DFT results

SiF/TaSi2(10-12) (Si-terminated)
functional: rev-vdW-DF2
shortest Si(adsorbate)–Si(surface) bond length: 2.39 Å
minimum bond length from adsorbed-species silicon to surface tantalum: 2.65 Å
r(F–Si) within the adsorbate: 1.62 Å

SiBr3 adsorbed on Si-terminated tetragonal MoSi2(112)
functional: rev-vdW-DF2
shortest Si(adsorbate)–Si(surface) bond length: 2.34 Å
longest Br-Si bond length in the adsorbate: 2.25 Å

cyclic CH(SiH2)CHCHCHCH adsorbed on Si-terminated NiSi2(111)
functional: rev-vdW-DF2
shortest Si(adsorbate)–Si(surface) bond length: 2.31 Å
minimum bond length from adsorbed-species carbon to surface silicon: 2.01 Å
r(Si–H) within the adsorbate: 1.50 Å
r(Si–C) within the adsorbate: 1.90 Å
longest carbon-carbon bond length in the adsorbate: 1.56 Å

SiH3Cl adsorbed on a bare NiSi(010) slab, Pnma convention with the shortest lattice constant along b, intact molecule, surface coverage 0.89 nm^-2
functional: r2SCAN+rVV10
remark: partly dissociated, with a bond stretched by over 18%; the thin slab distorts; the surface is metastable, as it has a lower form; at best metastable, as a reacted form is lower in r2SCAN+rVV10
shortest bond length between adsorbate Si and surface Si: 2.34 Å
min. d(Cl–Ni), adsorbate Cl to surface Ni: 2.31 Å
min. d(H–Ni), adsorbate H to surface Ni: 1.80 Å
min. d(H–Si), adsorbate H to surface Si: 1.68 Å
largest-magnitude change in Si-Cl bond length on adsorption (signed): 0.424 Å
largest-magnitude change in Si-H bond length on adsorption (signed): 0.175 Å